Q: What does WC give for cubic AlGa3P4 (space group P-43m) (remark: doubtful: it includes the strain energy of another functional's geometry)?
A: The ΔE_mix vs. F-43m AlP and F-43m GaP is 2.920 meV/atom.